First-principles data

| crystal | space group | functional | result |
|---|---|---|---|
| α-SrCr₂O₄ | - | r2SCAN+U | 11 component of the elastic stiffness tensor in Voigt notation 245 GPa; 12 component of the elastic stiffness tensor in Voigt notation 60.6 GPa; 13 component of the elastic stiffness tensor in Voigt notation 86.7 GPa; 22 component of the elastic stiffness tensor in Voigt notation 270 GPa; 23 component of the elastic stiffness tensor in Voigt notation 67.4 GPa; 33 component of the elastic stiffness tensor in Voigt notation 267 GPa |
| Hf₄WZn₃ | P4/mmm, no. 123 | DFT-r2SCAN | 11 component of the elastic stiffness tensor in Voigt notation 195 GPa; 12 component of the elastic stiffness tensor in Voigt notation 112 GPa; 13 component of the elastic stiffness tensor in Voigt notation 103 GPa; 33 component of the elastic stiffness tensor in Voigt notation 173 GPa; 44 component of the elastic stiffness tensor in Voigt notation 85.9 GPa; 66 component of the elastic stiffness tensor in Voigt notation 85.7 GPa |
| Ta₂IrB₂ | P4/mbm, no. 127 | DFT-r2SCAN | 11 component of the elastic stiffness tensor in Voigt notation 581 GPa; 12 component of the elastic stiffness tensor in Voigt notation 145 GPa; 13 component of the elastic stiffness tensor in Voigt notation 242 GPa; 33 component of the elastic stiffness tensor in Voigt notation 415 GPa; 44 component of the elastic stiffness tensor in Voigt notation 182 GPa; 66 component of the elastic stiffness tensor in Voigt notation 213 GPa |
| CsYbBr₃ | Pm3̄m, no. 221 | r2SCAN+rVV10 | 11 component of the elastic stiffness tensor in Voigt notation 60.4 GPa; 12 component of the elastic stiffness tensor in Voigt notation 8.1 GPa; 44 component of the elastic stiffness tensor in Voigt notation 9.7 GPa |